## orthorhombic MgO4Os (010) (#65), 16.2 Å thick layer
HSE12+SOC results
remark: doubtful: it includes the strain energy of another functional's geometry
surface energy per unit area: 0.73 J/m²